Compound  Symmetry  Case  Method  Remark  Principal ²⁹Si hyperfine value (smallest in size) [MHz]  Principal ²⁹Si hyperfine value (middle in size) [MHz]  Principal ²⁹Si hyperfine value (largest in size) [MHz]
c-Si  -  As at an interstitial site, charge 0, spin 1/2, about Cs symmetry, nucleus: Si with 4 Si at 2.32 to 2.36 Å, 4.72 Å from the atom with the most spin, mean of 2 alike  HSE  the isotropic part lacks core polarization  -40.9  -41.6  -54.4
4H-SiC  P63mc  B on C's site next to a vacancy of C, 4H polytype, charge 0, spin 1/2, on the quasi-cubic site of C and the quasi-cubic site of C, about C1 symmetry, nucleus: Si with 3 C at 1.86 to 1.92 Å, 3.01 Å from the atom with the most spin  HSE  rough, as it's sensitive to the k-mesh; the isotropic part lacks core polarization  -36.7  -38.4  -66.9